DFT results

[harmonic transition-state theory on r2SCAN+rVV10//rev-vdW-DF2] surface reaction CH₃OH(ads) → CH₂OH(ads) + H(ads) on Ru(0001) precovered with 1.9 ethylcyclopentadienyl groups per nm², surface cell area 1.59 nm² (remark: the same calculation in rev-vdW-DF2 missed its lab check on clean surfaces' barriers): decadic logarithm of the forward rate coefficient in s⁻¹ at 200 °C = 5.7, decadic logarithm of the forward rate coefficient in s⁻¹ at 300 °C = 6.6, decadic logarithm of the forward rate coefficient in s⁻¹ at 400 °C = 7.3, log₁₀(k_−1/s⁻¹), reverse step, per site with θ = 1 for each reacting adsorbate, T = 300 °C = 3.2
[harmonic transition-state theory on r2SCAN+rVV10//rev-vdW-DF2] scission of surface-bound CH₂CH into surface-bound CH₂ and CH on Mo(110) (remark: the same calculation in rev-vdW-DF2 missed its lab check on barriers; the barrier may be far too high, as the path may not begin at the reactant's lowest pose; only an estimate, as no saddle converged): decadic logarithm of the forward rate coefficient in s⁻¹ at 200 °C = 4.4, decadic logarithm of the forward rate coefficient in s⁻¹ at 300 °C = 6.0, decadic logarithm of the forward rate coefficient in s⁻¹ at 400 °C = 7.1, log₁₀(k_−1/s⁻¹), reverse step, per site with θ = 1 for each reacting adsorbate, T = 300 °C = -0.3